When Ag4AuSn (space group Amm2) is calculated with DFT-r2SCAN, the number of 5p electrons per tin atom in filled states is 3.1 and the tin 5p band centre (filled states only, Fermi level at zero) is -3.62 eV.